{"formula": "trigonal CrErF₆", "sg": "P312", "case": "ion: F, by: vacancy, directions: 1", "xc": "a search for hops corrected in HSE06 (with a learned potential, which alone relaxed some or all structures)", "remark": "here with no correction for the supercell's size", "migration barrier for F by vacancies along the easiest path, by HSE06 [eV]": 0.744}